| Compound | System | Theory | Remark | Theoretical energy gap between occupied and unoccupied states [eV] | net spin magnetic moment per cell [μB] | Maximum spin magnetic moment on a single atom [μB] |
|---|---|---|---|---|---|---|
| C40 moly disilicide | Mn_Si center, 1/18 substitution | HSE06 | doubtful: the moment doesn't fit the electron count, so bands are partly filled on this k-mesh | 0.000 | 3.75 | 3.966 |